Crystal	Case	Functional	Remark	O 1s binding energy (referenced to the vacuum level of the adsorbate-free surface, calibrated to one measured line) [eV]	Oxygen 1s core-electron binding energy shift (ΔCEBE) from the same level in the substrate [eV]	O 1s XPS shift due to initial-state effects, measured from the substrate's own peak [eV]	Final-state term of ΔE$_B$(O 1s) relative to the substrate peak [eV]
(101)-oriented α-cristobalite SiO$_2$ with a single-silanol surface concentration of 4.9 × 10¹⁴ cm⁻²	surface O atom (bonded to Si, and to Sn of the adsorbate; 0.4 Å below the adsorbate-free surface's top heavy atom) beside the adsorbed product of the step O-H* + Sn(tBu)(NMe2)3 → O-Sn(tBu)(NMe2)2* + HNMe2, θ = 0.61 nm⁻²	r²SCAN ΔSCF on r²SCAN+rVV10 geometries	its lab check passed, but had no case like this; the product may have lower forms	536.79	-1.18	-0.50	-0.68